{"compound": "Ti₃B₈O₆N₈", "space_group": "P2₁", "system": "(001) face", "method": "r2SCAN", "ionization potential (IP) [eV]": 6.07}
{"compound": "GaTaN₂", "space_group": "R3m", "system": "(112̄0) face", "method": "r2SCAN", "ionization potential (IP) [eV]": 4.22}